Computed values

| Compound | Space group | Case | Theory | Result |
|---|---|---|---|---|
| gaseous [Ga(NEt2)]2 | - | - | PBE0-D3(BJ) | shortest Ga-N distance (centre to ligand) 2.145 Å; longest Ga-N distance (centre to ligand) 2.154 Å; intrinsic atomic orbital charge on the central Ga 0.25 e; Bader charge on the central Ga 0.61 e; distance between the two central atoms 3.257 Å |
| gaseous [Ga(NHtBu)3]2 | - | - | PBE0-D3(BJ) | shortest Ga-N distance (centre to ligand) 1.849 Å; longest Ga-N distance (centre to ligand) 2.029 Å; intrinsic atomic orbital charge on the central Ga 0.88 e; Bader charge on the central Ga 1.73 e; distance between the two central atoms 2.970 Å |
| gaseous Ga(nacnac)3 | - | nacnac: N,N'-dimethyl-2,4-pentanediiminato | PBE0-D3(BJ) | shortest Ga-N distance (centre to ligand) 2.051 Å; longest Ga-N distance (centre to ligand) 2.104 Å; intrinsic atomic orbital charge on the central Ga 0.85 e; Bader charge on the central Ga 1.86 e |
| GaN | P63mc | ordered alloy with In on 1 of 2 Ga sites, wurtzite structure, neutral GaInN2 cell of symmetry P3m1, In fills whole (0001) planes, in shear on (10-10) along [-12-10], other stresses relaxed | r2SCAN | shortest Ga-N distance (among the unstrained crystal's neighbours, at the highest stress) 1.92 Å; longest Ga-N distance (among the unstrained crystal's neighbours, at the highest stress) 2.13 Å; shortest In-N distance (among the unstrained crystal's neighbours, at the highest stress) 2.12 Å; longest In-N distance (among the unstrained crystal's neighbours, at the highest stress) 2.17 Å |